Crystal & Space group & Case & Functional & Result \\
\hline
copper indium oxide (Cu$_3$InO$_6$) & Cmmm & - & r2SCAN & formation energy -0.89 eV per atom \\
Hf5Zn3 & P4/mmm & - & r2SCAN & formation energy -0.21 eV per atom \\
Li$_2$Ga$_7$ intermetallic & Cm & - & HSE06 & calculated least direct gap 0.89 eV; calculated band gap with spin-orbit coupling 0.31 eV \\
niobium gallium boride (Nb$_4$GaB) & P4/mcc & (111) surface plane & r2SCAN & surface energy 2.71 J/m² \\